compound & space group & case & functional & remark & ²⁹Si Fermi contact term [MHz] & ²⁹Si anisotropic hyperfine parameter b (with A∥ = a + 2b) [MHz] \\
\hline
3C-carborundum & F$\bar{4}$3m, cubic & Co dopant on a Si site, 3C polytype, charge 0, spin 1/2, about Cs symmetry, nucleus: Si with 4 C at 1.88 to 1.90 Å, 3.08 Å from the atom with the most spin, mean of 2 alike, the lower in isotropic coupling's size of 2 such & hybrid DFT (HSE06) & the isotropic part lacks core polarization & -9.76 & -0.82 \\
diamond cubic Si & Fd-3m & Ge on Si's site next to Te on Si's site, charge +1, spin 1/2, about C3v symmetry, nucleus: Si with 4 Si at 2.35 to 2.36 Å, 3.61 Å from the atom with the most spin, mean of 3 alike & hybrid DFT (HSE06) & probably depends on the cell's size; sensitive to the k-mesh; the isotropic part lacks core polarization & -5.48 & 0.27 \\